First-principles data

* InAlO3 [R3c], (11-20) facet, 10.4 Å film: PBE E_surf 1.19 J/m²